DFT results

DFT-r2SCAN predicts that Si: silicon with 1 F and 1 Sn added, and 3 Si removed, in charge state −1, structure 0fb95c has an energy referenced to the starting point of -1.75 eV.